DFT results

* Mo (Im-3m), Ti-F pair (Ti on Mo's site and F off-centre on a vacant Mo site), 108-site supercell, 2.07 Å apart, on lattice sites 2.73 Å apart, sharing 1 host neighbour, F beside 3 Mo: r²SCAN shortest F-Mo interatomic distance 2.19 Å, off-center displacement of F 1.09 Å